Simulation summary

orthorhombic TaWSiGe (space group Pmm2), periodic 2/2 multilayer; PBE; average nearest-neighbor distance around Ta (CN = 6): 2.679 Å
trigonal ZnCdTe2 (space group P3m1), periodic 1/1 multilayer; LDA; effective mass of electrons: 0.04 m₀